Simulation summary

| Crystal | Space group | System | Theory | Theoretical bandgap energy [eV] |
|---|---|---|---|---|
| orthorhombic ordered Sn0.5Ge0.5O2 (010) | Cmmm | 13.1 Å film | HSE06@PBE | 2.52 |